DFT results

Task: estimate the DFT (r2SCAN) result for ordered Si-for-Al substitution (1 per 8 Al sites) in aluminum nitride in P6₃mc, #186 (wurtzite structure, neutral Al7SiN8 cell of symmetry P3m1, in tension along [0001], other stresses relaxed) (remark: run without spin, though a magnetic state lies lower at the highest stress).
Answer: distance between the Al-N neighbours that the load stretches most (at 12.5% tensile strain) 2.241 Å, distance between the Al-N neighbours that the load stretches most (at 13.8% tensile strain) 2.341 Å and distance between the Al-N neighbours that the load stretches most (at 15% tensile strain) 2.495 Å